Sr3Co2O4Cl2, (101) film, about 8 Å thick, with Mn for the outermost Co / r2SCAN meta-GGA (remark: doubtful) / electron work function: 3.10 eV
V2S3(11-20) [R-3c, No. 167], 5.6 Å film / DFT (PBEsol) / electron work function: 5.05 eV
Sr2CuO2ClI(100) [I4mm, No. 107], 4.0 Å film / HSE06 hybrid DFT / electron work function: 5.33 eV
V3Mo [Cmcm], (110) surface, 4.9 Å film / r2SCAN+D3(BJ)-ATM / electron work function: 3.93 eV
IrNiO4, (010) film, about 12 Å thick ({110} on the underlying tetragonal axes), with S for the outermost O / DFT (PBEsol) / electron work function: 5.75 eV
Pt4Si(100) [P4/nmm, No. 129], 7.9 Å film / DFT-LDA / electron work function: 5.60 eV
LaAg4Al2, slab model of the (100) surface, about 10 Å thick (on the ordered crystal's own axes), with Li for the outermost Ag / HSE06 hybrid DFT / electron work function: 2.84 eV
TiPtAu(110) [P4/nmm, No. 129], 9.5 Å film / TM / electron work function: 4.77 eV
HfTaN2(10-10) [P-3m1, No. 164], 5.2 Å film / HSE06 hybrid DFT / electron work function: 4.21 eV
Fe4CoGa(110) [P4/mmm, No. 123], 8.1 Å film / r2SCAN meta-GGA / electron work function: 4.79 eV
Al2C [P-3m1], (11-20) surface, 4.6 Å film / DFT-LDA / electron work function: 4.95 eV
MgNbRuAl(110) [F-43m, No. 216], 13.3 Å film / r2SCAN+rVV10 / electron work function: 4.27 eV
TiVGe [I4/mmm], (001) surface, 6.9 Å film / v2-sregTM / electron work function: 3.62 eV
LaYAl2(110) [P4/mmm, No. 123], 15.5 Å film / DFT (PBEsol) / electron work function: 3.04 eV
Cu2Al(001) [Cmcm, No. 63], 10.6 Å film / mBEEF / electron work function: 4.84 eV
RhPt4(10-11) [R-3m, No. 166], 7.1 Å film / DFT-LDA / electron work function: 5.74 eV
La2Y4Sn3O2(101) [I4/mmm, No. 139], 4.6 Å film / r2SCAN+rVV10 / electron work function: 2.75 eV
TiTa2Ru4Al(110) [P4/mmm, No. 123], 4.4 Å film / r2SCAN meta-GGA / electron work function: 4.58 eV
Cu3Ge(311) [Pm-3m, No. 221], 5.5 Å film / r2SCAN meta-GGA / electron work function: 4.49 eV; vs measured: Cu3Ge (Pmmn): work function 4.47 eV (epitaxial film on sapphire, average value, Kelvin probe force microscopy)
LaScP2 [R-3m], (10-10) surface, 11.5 Å film / DFT-LDA / electron work function: 3.25 eV
CaPtGa2(001) [Cmcm, No. 63], 10.4 Å film / DFT (PBEsol) / electron work function: 4.12 eV
Ti2Fe(110) [I4/mmm, No. 139], 10.4 Å film / rMS-RPBEl / electron work function: 3.99 eV
CaCuSn(10-10) [P-62m, No. 189], 12.7 Å film / r2SCAN meta-GGA / electron work function: 3.01 eV
WPt2Ni, slab model of the (100) surface, about 10 Å thick ({110} on the underlying tetragonal axes) / r2SCAN meta-GGA / electron work function: 5.38 eV
Hf2Zr3C2N3(110) [I4/mmm, No. 139], 9.2 Å film / HSE12s / electron work function: 2.44 eV
Fe2NiAs(100) [I4/mmm, No. 139], 3.5 Å film / DFT-LDA / electron work function: 4.21 eV
Nb2Cu, (001) film, about 9 Å thick / r2SCAN meta-GGA / electron work function: 3.61 eV
TaSnSSe3 [Pm, No. 6], atomically thin sheet, 2 layers / optPBE-vdW (remark: doubtful) / electron work function: 5.49 eV
CoNi2Se4(001) [C2/m, No. 12], 10.6 Å film / BEEF-vdW / electron work function: 5.44 eV
MnSnSe4 [C2/m, No. 12], atomically thin sheet, 2 layers / r2SCAN+rVV10 (remark: doubtful) / electron work function: 5.92 eV
Ti4InSnC2(11-20) [P-6m2, No. 187], 6.2 Å film / HSE06 hybrid DFT / electron work function: 3.57 eV
Ti4SiC2As(11-20) [P-6m2, No. 187], 6.2 Å film / DFT-LDA / electron work function: 3.44 eV